Simulation summary

Ga substituting for Ge in Cu2CoGeS4 (I-42m) (1 in 4) was studied in HSE06 hybrid DFT (remark: not the ground state; doubtful: the moment doesn't fit the electron count, so bands are partly filled on this k-mesh), where its calculated largest gap near EF equals 1.121 eV, its calculated occupied-unoccupied gap equals 0.000 eV, its total spin magnetic moment of the cell equals 11.5 Bohr magnetons and its maximum local spin moment equals 2.495 Bohr magnetons.
Within DFT (PBEsol), a neutral missing vanadium atom in trigonal Mo7 V2 (No. 164) (periodic cell with 36 atoms) is found to have a N(E) within ~0.4 eV of EF of 0.674 states/eV per atom.